Relaxed structures from a DFT study of I on Te's site in CdTe (F-43m)

They can include metastable forms and reference structures, such as a clean host or a free molecule. Learned potentials proposed many of the starting structures, and made any amorphous part.

A periodic cell (Cd128ITe127, charge +1), relaxed in HSE06:
256
Lattice="-13.1276 13.1276 13.1276 13.1276 -13.1276 13.1276 13.1276 13.1276 -13.1276" pbc="T T T"
Cd 13.127 9.849 -9.847
Cd 9.848 13.128 -9.842
Te 8.207 8.203 -8.202
Te 14.77 8.208 -8.207
Te 11.486 11.486 -8.205
Cd 13.12 6.58 -6.572
Cd 9.844 9.848 -6.564
Cd 6.564 13.128 -6.561
Cd 13.127 13.124 -6.564
Cd 9.842 16.402 -6.564
Te 8.2 4.927 -4.918
Te 14.767 4.943 -4.922
Te 4.922 8.205 -4.922
Te 11.485 8.208 -4.921
Te 8.204 11.487 -4.923
Te 4.922 14.769 -4.924
Te 11.484 14.765 -4.925
Te 8.2 18.047 -4.928
Cd 6.555 3.286 -3.282
Cd 13.13 3.32 -3.286
Cd 19.707 3.3 -3.278
Cd 9.842 6.572 -3.282
Cd 16.417 6.58 -3.274
Cd 6.564 9.846 -3.285
Cd 13.128 9.849 -3.282
Cd 9.845 13.125 -3.282
Cd 6.561 16.407 -3.282
Te 1.639 1.641 -1.641
Te 8.198 1.646 -1.637
Te 21.33 1.64 -1.643
Te 14.742 1.655 -1.627
Te 4.92 4.925 -1.639
Te 11.482 4.929 -1.637
Te 18.048 4.921 -1.642
Te 8.202 8.207 -1.639
Te 14.766 8.208 -1.639
Te 4.924 11.489 -1.645
Te 11.487 11.487 -1.641
Te 8.207 14.771 -1.643
Te 4.925 18.053 -1.644
Te 1.641 21.333 -1.641
Cd 0.002 0 0
Cd 6.555 0.001 0.003
Cd 13.13 -0.003 0.04
Cd 19.708 0.005 0.017
Cd 3.281 3.279 -0.003
Cd 9.843 3.285 0.002
Cd 16.411 3.297 0.016
Cd 6.564 6.563 -0.001
Cd 13.126 6.572 0.004
Cd 3.29 9.838 -0.017
Cd 9.848 9.845 -0.003
Cd 6.567 13.128 -0.008
Cd 13.127 13.125 0.001
Cd 3.282 16.414 -0.008
Cd 9.844 16.408 0.001
Cd 3.278 22.974 0.001
Te 1.64 -1.641 1.641
Te 8.2 -1.636 1.645
Te 21.336 -1.646 1.645
Te 4.92 1.643 1.643
Te 11.482 1.646 1.647
Te 18.048 1.64 1.64
Te 24.611 1.639 1.639
Te 1.635 4.919 1.637
Te 8.203 4.924 1.642
Te 14.763 4.927 1.645
Te 4.921 8.206 1.643
Te 11.484 8.207 1.644
Te 18.048 8.203 1.639
Te 1.641 11.487 1.619
Te 8.208 11.492 1.636
Te -1.639 14.768 1.642
Te 4.926 14.773 1.635
Te 1.645 18.055 1.637
Te -1.64 21.33 1.643
Te 14.768 -1.641 1.662
Cd 0.003 9.85 3.241
Cd 3.279 13.123 3.242
Cd 6.56 -3.283 3.285
Cd 13.119 -3.289 3.298
Cd 19.694 -3.282 3.29
Cd 3.281 -0.003 3.28
Cd 9.842 0 3.29
Cd 16.417 0.008 3.298
Cd -0.001 3.274 3.278
Cd 6.564 3.281 3.281
Cd 13.127 3.286 3.29
Cd 19.692 3.283 3.283
Cd 3.284 6.549 3.266
Cd 9.846 6.563 3.281
Cd 16.409 6.567 3.285
Cd 6.581 9.841 3.265
Cd 13.13 9.846 3.281
Cd 9.853 13.128 3.278
Cd -0.004 16.426 3.266
Cd 6.566 16.412 3.279
Cd -3.283 19.693 3.281
Cd 3.281 19.7 3.278
Te 8.207 -4.92 4.921
Te 14.77 -4.924 4.926
Te 4.922 -1.64 4.923
Te 11.484 -1.639 4.926
Te 18.052 -1.642 4.926
Te 1.639 1.637 4.921
Te 8.202 1.643 4.925
Te 14.766 1.644 4.926
Te 21.33 1.639 4.921
Te -1.645 4.917 4.919
Te 4.921 4.925 4.924
Te 11.483 4.926 4.925
Te 18.048 4.921 4.921
Te 1.614 8.192 4.909
Te 8.202 8.206 4.925
Te 14.767 8.205 4.923
Te -1.656 11.461 4.908
Te 4.938 11.513 4.908
Te 11.489 11.489 4.921
Te -4.922 14.767 4.924
Te 1.668 14.784 4.908
Te 8.211 14.774 4.918
Te -1.64 18.049 4.924
Te 4.926 18.057 4.918
Cd 3.437 9.693 6.41
Cd -0.153 13.282 6.411
Cd 6.567 -6.556 6.563
Cd 13.128 -6.564 6.566
Cd 19.688 -6.56 6.563
Cd 3.281 -3.278 6.564
Cd 9.845 -3.282 6.567
Cd 16.409 -3.281 6.567
Cd 6.564 -0.003 6.564
Cd 13.127 0 6.567
Cd 3.29 3.265 6.555
Cd 9.848 3.279 6.563
Cd 16.409 3.283 6.566
Cd 0.003 6.524 6.567
Cd 6.579 6.547 6.56
Cd 13.129 6.564 6.564
Cd 19.684 6.561 6.563
Cd 9.861 9.838 6.556
Cd 16.406 9.846 6.564
Cd -3.322 9.85 6.568
Cd 6.604 13.126 6.567
Cd -3.299 16.426 6.559
Cd 3.278 16.45 6.568
Te 8.208 -8.2 8.199
Te 14.768 -8.205 8.205
Te 4.924 -4.92 8.203
Te 11.486 -4.923 8.204
Te 1.641 -1.641 8.205
Te 8.204 -1.641 8.205
Te 14.768 -1.64 8.205
Te 4.925 1.637 8.207
Te 11.486 1.641 8.206
Te 1.641 4.901 8.204
Te 8.208 4.919 8.21
Te 14.768 4.923 8.204
Te -1.656 8.19 8.179
Te 4.936 8.189 8.232
Te 11.489 8.203 8.207
Te 18.047 8.203 8.203
Te -4.945 11.487 8.205
I 1.64 11.487 8.204
Te 8.224 11.487 8.205
Te -8.209 14.771 8.207
Te -1.658 14.783 8.231
Te 4.937 14.784 8.179
Cd 13.13 -9.845 9.845
Cd 9.848 -6.56 9.846
Cd 16.409 -6.564 9.843
Cd 6.564 -3.279 9.846
Cd 13.127 -3.282 9.842
Cd 3.282 -0.004 9.846
Cd 9.844 0 9.843
Cd 16.409 0.001 9.842
Cd 6.567 3.274 9.846
Cd 13.127 3.283 9.843
Cd 3.276 6.522 9.844
Cd 9.853 6.561 9.846
Cd 16.406 6.564 9.845
Cd 6.602 9.849 9.842
Cd 13.13 9.846 9.846
Cd -3.324 13.124 9.843
Cd -0.008 3.265 9.854
Cd -3.298 6.547 9.85
Cd -6.581 9.838 9.854
Cd 9.861 13.136 9.853
Cd -0.154 9.693 9.999
Cd 3.434 13.279 9.997
Te 11.484 -8.207 11.484
Te 8.202 -4.925 11.485
Te 14.766 -4.925 11.483
Te 4.922 -1.642 11.487
Te 11.484 -1.643 11.483
Te 1.643 1.637 11.489
Te 8.206 1.639 11.489
Te 14.77 1.644 11.483
Te -1.64 4.924 11.486
Te 4.927 4.917 11.491
Te 11.488 4.921 11.489
Te -4.921 8.206 11.485
Te 1.666 8.19 11.502
Te 8.21 8.201 11.491
Te -8.209 11.489 11.489
Te -1.657 11.512 11.502
Te 4.938 11.462 11.502
Te 11.489 11.485 11.489
Cd 9.846 -9.844 13.129
Cd 6.564 -6.563 13.128
Cd 13.126 -6.567 13.12
Cd 3.281 -3.279 13.129
Cd 9.841 -3.282 13.12
Cd 6.56 0 13.125
Cd 13.119 0.009 13.11
Cd 3.281 3.274 13.132
Cd 9.844 3.283 13.126
Cd -0.005 6.547 13.144
Cd -6.565 6.563 13.128
Cd 6.566 6.562 13.13
Cd 13.126 6.567 13.125
Cd -3.3 9.841 13.145
Cd 9.852 9.846 13.131
Cd 3.279 9.851 13.166
Te 8.203 -8.205 14.768
Te 11.482 -4.927 14.762
Te 1.641 -1.641 14.769
Te 8.201 -1.645 14.765
Te -1.639 1.643 14.766
Te 4.925 1.639 14.771
Te -4.922 4.924 14.767
Te 1.646 4.919 14.773
Te 8.205 4.922 14.77
Te -8.203 8.207 14.766
Te -1.64 8.206 14.767
Te 4.926 8.201 14.774
Cd 9.843 -6.566 16.407
Cd 6.556 -3.282 16.406
Cd 3.279 0 16.409
Cd 9.829 0.005 16.392
Cd -0.001 3.279 16.412
Cd 6.562 3.284 16.408
Cd -3.283 6.563 16.411
Cd 3.282 6.561 16.417
Te 8.199 -4.926 18.047
Te 4.919 -1.643 18.048
Te -1.639 4.926 18.048
Te 1.641 1.641 18.051
Te 4.924 4.921 18.053
Cd 0.003 0 19.692
Cd 6.547 0.008 19.684
Cd -3.274 3.286 19.691
Cd 3.279 3.283 19.691
Te 1.64 -1.641 21.332
Te -1.638 1.643 21.33
Cd 3.278 0 22.973

A periodic cell (Cd128ITe127, charge +1), relaxed in DD-r2SCAN (13.3% exact exchange):
256
Lattice="-13.0835 13.0835 13.0835 13.0835 -13.0835 13.0835 13.0835 13.0835 -13.0835" pbc="T T T"
Cd 13.083 9.816 -9.813
Cd 9.815 13.084 -9.81
Te 8.179 8.175 -8.175
Te 14.72 8.181 -8.179
Te 11.447 11.448 -8.177
Cd 13.075 6.559 -6.55
Cd 9.811 9.816 -6.542
Cd 6.542 13.084 -6.538
Cd 13.083 13.08 -6.541
Cd 9.808 16.347 -6.542
Te 8.173 4.91 -4.901
Te 14.718 4.928 -4.906
Te 4.906 8.177 -4.905
Te 11.445 8.181 -4.904
Te 8.177 11.448 -4.906
Te 4.906 14.719 -4.907
Te 11.445 14.715 -4.908
Te 8.173 17.986 -4.912
Cd 6.533 3.274 -3.27
Cd 13.086 3.311 -3.274
Cd 19.64 3.286 -3.268
Cd 9.809 6.55 -3.27
Cd 16.362 6.559 -3.263
Cd 6.542 9.812 -3.274
Cd 13.083 9.816 -3.271
Cd 9.811 13.081 -3.27
Cd 6.539 16.352 -3.27
Te 1.634 1.636 -1.635
Te 8.17 1.64 -1.63
Te 14.691 1.649 -1.622
Te 4.904 4.909 -1.633
Te 11.443 4.912 -1.631
Te 17.987 4.904 -1.638
Te 8.174 8.179 -1.632
Te 14.717 8.181 -1.633
Te 11.448 11.449 -1.635
Te 4.908 11.45 -1.639
Te 1.637 14.721 -1.639
Te 8.179 14.722 -1.637
Te 4.908 17.993 -1.637
Te 1.635 21.261 -1.635
Cd 0.003 0 0.001
Cd 6.533 0.001 0.004
Cd 13.086 -0.003 0.041
Cd 19.64 0.003 0.016
Cd 3.271 3.268 -0.002
Cd 9.809 3.274 0.003
Cd 16.357 3.286 0.015
Cd 6.541 6.542 0
Cd 13.082 6.55 0.004
Cd 3.278 9.805 -0.017
Cd 9.815 9.813 -0.002
Cd 6.545 13.084 -0.008
Cd 13.083 13.081 0.001
Cd 3.271 16.358 -0.008
Cd 3.267 22.896 0.001
Te 1.635 -1.635 1.636
Te 8.173 -1.63 1.639
Te 21.264 -1.641 1.639
Te 4.904 1.638 1.638
Te 11.443 1.64 1.642
Te 17.987 1.633 1.633
Te 24.528 1.633 1.633
Te 1.629 4.903 1.632
Te 8.175 4.908 1.638
Te 14.713 4.91 1.639
Te 21.258 4.904 1.634
Te 4.903 8.179 1.638
Te 11.445 8.179 1.638
Te 17.987 8.175 1.633
Te 1.635 11.448 1.614
Te 8.18 11.454 1.632
Te -1.634 14.717 1.638
Te 4.91 14.724 1.629
Te 1.64 17.994 1.632
Te -1.634 21.258 1.639
Te 14.718 -1.635 1.658
Cd 0.003 9.816 3.23
Cd 3.267 13.08 3.23
Cd 6.539 -3.271 3.274
Cd 13.075 -3.279 3.288
Cd 19.628 -3.271 3.279
Cd 3.271 -0.003 3.27
Cd 9.809 0.001 3.279
Cd 16.362 0.008 3.288
Cd -0.001 3.263 3.268
Cd 6.541 3.271 3.271
Cd 13.082 3.275 3.279
Cd 19.625 3.271 3.272
Cd 3.273 6.527 3.256
Cd 9.812 6.542 3.271
Cd 16.354 6.544 3.274
Cd 6.557 9.81 3.255
Cd 13.086 9.812 3.27
Cd 9.82 13.084 3.267
Cd -0.003 16.37 3.256
Cd 6.545 16.358 3.268
Cd -3.272 19.626 3.271
Cd 3.271 19.634 3.267
Te 8.179 -4.904 4.904
Te 14.72 -4.909 4.91
Te 4.906 -1.635 4.907
Te 11.445 -1.633 4.91
Te 17.992 -1.637 4.91
Te 1.633 1.632 4.904
Te 8.174 1.638 4.909
Te 14.716 1.638 4.91
Te 21.257 1.633 4.904
Te -1.641 4.9 4.902
Te 4.904 4.909 4.909
Te 11.445 4.909 4.909
Te 17.987 4.904 4.904
Te 1.608 8.164 4.893
Te 8.174 8.18 4.909
Te 14.718 8.177 4.907
Te -1.65 11.421 4.893
Te 4.92 11.475 4.893
Te 11.451 11.45 4.904
Te -4.904 14.717 4.909
Te 1.662 14.732 4.893
Te 8.183 14.724 4.902
Te -1.634 17.987 4.909
Te 4.911 17.996 4.902
Cd 3.422 9.661 6.39
Cd -0.152 13.235 6.39
Cd 6.545 -6.534 6.541
Cd 13.083 -6.543 6.545
Cd 19.622 -6.539 6.542
Cd 3.27 -3.267 6.542
Cd 9.811 -3.271 6.545
Cd 16.354 -3.271 6.546
Cd 6.542 -0.003 6.542
Cd 13.083 0 6.545
Cd 3.279 3.254 6.534
Cd 9.815 3.268 6.542
Cd 16.354 3.272 6.545
Cd 0.003 6.501 6.545
Cd 6.557 6.527 6.539
Cd 13.086 6.541 6.542
Cd 19.617 6.538 6.542
Cd -3.313 9.816 6.545
Cd 9.829 9.805 6.534
Cd 16.35 9.813 6.542
Cd 6.583 13.08 6.545
Cd -3.287 16.37 6.539
Cd 3.267 16.396 6.545
Te 4.919 14.733 8.15
Te 8.18 -8.173 8.172
Te 14.718 -8.177 8.177
Te 4.908 -4.903 8.175
Te 11.447 -4.906 8.177
Te 1.635 -1.635 8.177
Te 8.177 -1.635 8.177
Te 14.718 -1.635 8.177
Te 4.908 1.632 8.179
Te 11.447 1.636 8.178
Te 1.635 4.884 8.177
Te 8.18 4.903 8.183
Te 14.718 4.906 8.177
Te -1.649 8.164 8.15
Te 4.919 8.164 8.205
Te 11.451 8.175 8.179
Te 17.985 8.175 8.176
Te -4.929 11.448 8.177
I 1.635 11.448 8.177
Te 8.199 11.448 8.177
Te -8.182 14.721 8.179
Te -1.65 14.732 8.205
Cd 13.086 -9.811 9.813
Cd 9.815 -6.539 9.813
Cd 16.354 -6.543 9.81
Cd 6.542 -3.268 9.813
Cd 13.083 -3.271 9.809
Cd 3.27 -0.003 9.813
Cd 9.811 0 9.81
Cd 16.354 0 9.809
Cd -0.009 3.254 9.821
Cd 6.545 3.263 9.814
Cd 13.083 3.272 9.81
Cd -3.287 6.527 9.816
Cd 3.267 6.501 9.81
Cd 9.82 6.538 9.814
Cd 16.351 6.541 9.813
Cd -6.56 9.805 9.821
Cd 6.583 9.816 9.81
Cd 13.086 9.813 9.813
Cd -3.313 13.08 9.81
Cd 9.829 13.092 9.821
Cd -0.152 9.661 9.964
Cd 3.422 13.235 9.964
Te 11.445 -8.18 11.446
Te 8.174 -4.909 11.446
Te 14.716 -4.909 11.445
Te 4.906 -1.636 11.448
Te 11.445 -1.637 11.445
Te -1.634 4.909 11.446
Te -4.904 8.18 11.446
Te 8.174 14.717 11.446
Te 1.637 1.632 11.451
Te 8.179 1.633 11.451
Te 4.911 4.9 11.453
Te 11.45 4.904 11.451
Te 1.662 8.164 11.462
Te 8.183 8.173 11.453
Te 4.92 11.421 11.462
Te 11.451 11.446 11.451
Te -8.182 11.45 11.451
Te -1.65 11.475 11.462
Cd 9.812 -9.812 13.084
Cd 6.541 -6.541 13.084
Cd 13.082 -6.545 13.076
Cd 3.271 -3.268 13.085
Cd 9.808 -3.271 13.076
Cd 6.539 0 13.081
Cd 13.075 0.008 13.067
Cd -3.271 3.271 13.084
Cd 3.271 3.263 13.087
Cd 9.812 3.271 13.084
Cd -6.543 6.542 13.084
Cd -0.003 6.527 13.099
Cd 6.545 6.539 13.087
Cd 13.083 6.544 13.081
Cd -3.287 9.81 13.1
Cd 3.267 9.816 13.125
Cd 9.82 9.812 13.088
Te 11.443 -4.911 14.713
Te 1.635 -1.635 14.719
Te 8.173 -1.641 14.716
Te -1.634 1.638 14.716
Te 4.908 1.633 14.722
Te -4.905 4.908 14.717
Te 1.64 4.903 14.723
Te 8.179 4.904 14.721
Te -8.175 8.18 14.716
Te -1.634 8.18 14.717
Te 4.911 8.173 14.725
Cd 9.797 0.003 16.339
Cd 9.809 -6.545 16.351
Cd 6.533 -3.271 16.351
Cd 3.267 0 16.354
Cd -0.001 3.269 16.357
Cd 6.541 3.271 16.355
Cd -3.272 6.542 16.355
Cd 3.271 6.538 16.363
Te 8.17 -4.911 17.985
Te 4.902 -1.637 17.988
Te 1.636 1.636 17.99
Te -1.634 4.909 17.987
Te 4.908 4.904 17.992
Cd 0.003 0 19.626
Cd 6.524 0.008 19.617
Cd -3.263 3.275 19.625
Cd 3.267 3.272 19.625
Te 1.635 -1.635 21.261
Te -1.632 1.638 21.259
Cd 3.267 0 22.896

A periodic cell (Cd128ITe127, charge +1), relaxed in r2SCAN:
256
Lattice="-13.1149 13.1149 13.1149 13.1149 -13.1149 13.1149 13.1149 13.1149 -13.1149" pbc="T T T"
Cd 13.114 9.839 -9.837
Cd 9.838 13.116 -9.834
Te 8.199 8.194 -8.194
Te 14.756 8.201 -8.199
Te 11.475 11.475 -8.197
Cd 13.106 6.575 -6.566
Cd 9.834 9.839 -6.558
Cd 6.558 13.115 -6.554
Cd 13.114 13.112 -6.557
Cd 9.832 16.386 -6.558
Te 8.193 4.921 -4.913
Te 14.753 4.941 -4.918
Te 4.918 8.197 -4.917
Te 11.472 8.201 -4.916
Te 8.196 11.476 -4.918
Te 4.918 14.755 -4.918
Te 11.472 14.75 -4.92
Te 8.193 18.03 -4.923
Cd 6.549 3.282 -3.278
Cd 13.118 3.32 -3.282
Cd 19.686 3.294 -3.275
Cd 9.832 6.565 -3.278
Cd 16.401 6.575 -3.27
Cd 6.558 9.836 -3.282
Cd 13.114 9.84 -3.278
Cd 9.834 13.112 -3.278
Cd 6.555 16.391 -3.278
Te 1.638 1.64 -1.639
Te 8.19 1.644 -1.634
Te 14.725 1.653 -1.625
Te 4.915 4.921 -1.637
Te 11.47 4.924 -1.634
Te 18.03 4.915 -1.641
Te 8.194 8.199 -1.637
Te 14.752 8.201 -1.637
Te 4.92 11.478 -1.643
Te 11.475 11.476 -1.639
Te 1.641 14.757 -1.643
Te 8.199 14.757 -1.641
Te 4.92 18.036 -1.641
Te 1.639 21.311 -1.639
Cd 0.003 0.001 0.001
Cd 6.549 0 0.004
Cd 13.118 -0.004 0.042
Cd 19.687 0.003 0.015
Cd 3.279 3.277 -0.002
Cd 9.832 3.282 0.003
Cd 16.396 3.293 0.015
Cd 6.557 6.557 0
Cd 13.114 6.565 0.004
Cd 3.287 9.828 -0.017
Cd 9.838 9.836 -0.002
Cd 6.561 13.115 -0.008
Cd 13.114 13.112 0.001
Cd 3.278 16.397 -0.008
Cd 3.275 22.951 0.002
Te 1.639 -1.639 1.64
Te 8.193 -1.634 1.643
Te 21.315 -1.644 1.643
Te 4.915 1.642 1.642
Te 11.47 1.644 1.646
Te 18.03 1.637 1.637
Te 24.587 1.637 1.637
Te 1.634 4.915 1.636
Te 8.194 4.92 1.641
Te 14.748 4.921 1.643
Te 21.309 4.916 1.638
Te 4.915 8.199 1.642
Te 11.472 8.199 1.642
Te 18.03 8.194 1.637
Te 1.639 11.476 1.616
Te 8.2 11.481 1.636
Te -1.638 14.752 1.642
Te 4.922 14.759 1.633
Te 1.644 18.036 1.636
Te -1.638 21.309 1.642
Te 14.754 -1.639 1.663
Cd 0.003 9.84 3.237
Cd 3.275 13.111 3.237
Cd 6.554 -3.279 3.282
Cd 13.106 -3.287 3.297
Cd 19.676 -3.279 3.287
Cd 3.278 -0.003 3.278
Cd 9.832 0 3.287
Cd 16.401 0.008 3.296
Cd -0.001 3.271 3.275
Cd 6.557 3.279 3.279
Cd 13.114 3.282 3.287
Cd 19.672 3.279 3.279
Cd 3.281 6.543 3.265
Cd 9.836 6.557 3.279
Cd 16.393 6.56 3.281
Cd 6.572 9.833 3.264
Cd 13.117 9.836 3.278
Cd 9.844 13.115 3.275
Cd -0.003 16.408 3.265
Cd 6.56 16.397 3.276
Cd -3.279 19.673 3.279
Cd 3.278 19.68 3.275
Te 8.199 -4.916 4.916
Te 14.756 -4.921 4.922
Te 4.918 -1.639 4.918
Te 11.472 -1.637 4.922
Te 18.035 -1.641 4.922
Te 1.637 1.636 4.916
Te 8.193 1.642 4.92
Te 14.752 1.642 4.922
Te 21.308 1.637 4.916
Te -1.645 4.912 4.913
Te 4.915 4.921 4.921
Te 11.472 4.921 4.92
Te 18.03 4.915 4.916
Te 1.611 8.183 4.905
Te 8.194 8.199 4.921
Te 14.753 8.197 4.918
Te -1.654 11.447 4.905
Te 4.932 11.504 4.904
Te 11.479 11.478 4.916
Te -4.916 14.752 4.92
Te 1.667 14.768 4.905
Te 8.203 14.759 4.913
Te -1.638 18.03 4.921
Te 4.922 18.039 4.913
Cd 3.43 9.685 6.406
Cd -0.152 13.266 6.407
Cd 3.287 3.261 6.549
Cd 9.853 9.828 6.549
Cd 13.114 -6.559 6.561
Cd 19.669 -6.555 6.557
Cd 6.56 -6.549 6.557
Cd 3.278 -3.275 6.558
Cd 9.834 -3.279 6.561
Cd 16.393 -3.279 6.561
Cd 6.558 -0.003 6.557
Cd 13.114 0 6.561
Cd 9.838 3.276 6.557
Cd 16.393 3.28 6.561
Cd 0.003 6.516 6.561
Cd 6.571 6.543 6.555
Cd 13.117 6.556 6.557
Cd 19.664 6.554 6.557
Cd -3.321 9.84 6.561
Cd 16.389 9.836 6.558
Cd 6.599 13.112 6.561
Cd -3.294 16.408 6.555
Cd 3.275 16.436 6.562
Te 8.2 -8.193 8.192
Te 14.754 -8.197 8.197
Te 4.92 -4.914 8.195
Te 11.475 -4.918 8.197
Te 1.639 -1.639 8.197
Te 8.196 -1.639 8.197
Te 14.754 -1.639 8.197
Te 4.92 1.636 8.199
Te 11.475 1.64 8.198
Te 1.639 4.895 8.197
Te 8.2 4.915 8.202
Te 14.754 4.918 8.197
Te -1.654 8.183 8.169
Te 4.931 8.183 8.226
Te 11.479 8.194 8.199
Te 18.028 8.194 8.195
Te -4.942 11.476 8.197
I 1.639 11.475 8.197
Te 8.219 11.476 8.197
Te -8.201 14.757 8.199
Te -1.654 14.768 8.225
Te 4.931 14.768 8.169
Cd 13.118 -9.835 9.837
Cd 9.838 -6.555 9.837
Cd 16.393 -6.559 9.833
Cd 6.558 -3.276 9.837
Cd 13.114 -3.279 9.833
Cd 3.278 -0.003 9.836
Cd 9.834 0 9.833
Cd 16.393 0 9.833
Cd -0.009 3.262 9.845
Cd 6.561 3.271 9.837
Cd 13.114 3.28 9.833
Cd -3.294 6.543 9.839
Cd 3.274 6.516 9.833
Cd 9.844 6.554 9.837
Cd 16.39 6.556 9.837
Cd -6.576 9.828 9.845
Cd 6.599 9.84 9.833
Cd 13.118 9.836 9.836
Cd -3.321 13.111 9.833
Cd 9.853 13.123 9.845
Cd -0.152 9.685 9.988
Cd 3.429 13.265 9.987
Te 11.472 -8.199 11.474
Te 8.193 -4.921 11.474
Te 14.752 -4.92 11.472
Te 4.918 -1.64 11.476
Te 11.472 -1.641 11.472
Te 1.641 1.636 11.478
Te 8.199 1.637 11.478
Te -1.638 4.921 11.474
Te 4.923 4.912 11.481
Te 11.477 4.915 11.478
Te -4.916 8.199 11.474
Te 1.667 8.183 11.49
Te 8.203 8.192 11.481
Te 4.932 11.448 11.49
Te -8.201 11.478 11.478
Te -1.654 11.504 11.49
Te 11.479 11.474 11.478
Te 8.194 14.752 11.474
Cd 9.836 -9.836 13.115
Cd 6.557 -6.557 13.115
Cd 13.114 -6.561 13.107
Cd 3.278 -3.275 13.116
Cd 9.832 -3.279 13.107
Cd 6.554 0.001 13.113
Cd 13.106 0.008 13.098
Cd -3.279 3.279 13.115
Cd 3.279 3.271 13.119
Cd 9.835 3.279 13.115
Cd -0.003 6.543 13.13
Cd -6.558 6.557 13.115
Cd 6.56 6.554 13.118
Cd 13.114 6.56 13.113
Cd -3.294 9.833 13.13
Cd 9.844 9.836 13.119
Cd 3.275 9.84 13.157
Te 11.47 -4.923 14.748
Te 1.639 -1.639 14.754
Te 8.193 -1.644 14.751
Te -1.638 1.642 14.752
Te 4.92 1.637 14.757
Te -4.917 4.92 14.753
Te 1.644 4.915 14.758
Te 8.198 4.916 14.756
Te -8.195 8.199 14.752
Te -1.638 8.199 14.752
Te 4.923 8.192 14.761
Cd 9.832 -6.561 16.391
Cd 6.549 -3.279 16.39
Cd 3.275 0.001 16.393
Cd 9.821 0.003 16.379
Cd -0.001 3.277 16.396
Cd 6.557 3.279 16.394
Cd -3.28 6.557 16.394
Cd 3.279 6.554 16.402
Te 8.19 -4.923 18.028
Te 4.913 -1.641 18.031
Te 1.639 1.64 18.033
Te -1.638 4.921 18.031
Te 4.92 4.915 18.035
Cd 0.003 0 19.673
Cd 6.539 0.009 19.664
Cd -3.271 3.282 19.672
Cd 3.275 3.28 19.672
Te 1.639 -1.639 21.312
Te -1.636 1.642 21.31
Cd 3.275 0 22.951
